Computed values

GGA-PBE run on orthorhombic VMnP (Pnma), transition: Néel finished: energy of the disordered local moment (DLM) state above the ordered state = 68 meV per spin, fraction of the local moment magnitude retained in the spin-disordered state = 87 %, pressure change ΔP induced by magnetic disorder = -0.5 GPa
r²SCAN run on monoclinic Ba₃Fe₄CrO₁₂ (C2), transition: Curie finished: energy of the disordered local moment (DLM) state above the ordered state = 225 meV per spin, fraction of the local moment magnitude retained in the spin-disordered state = 102 %, pressure change ΔP induced by magnetic disorder = 1.3 GPa